Computed values

We ran r2SCAN meta-GGA on tetragonal KNaMn₂P₂ in P4/nmm, tetragonal and found that its largest atomic moment is 3.83 μB, its magnetisation is 0.00 T and its lead of parallel spins over the best other order is -506 meV per magnetic atom.
We ran DFT (PBEsol) on triclinic Li₂(IO₃)₂(O₂) in P1, triclinic and found that its largest atomic moment is 0.54 μB, its magnetisation is 0.00 T and its lead of parallel spins over the best other order is -3 meV per magnetic atom.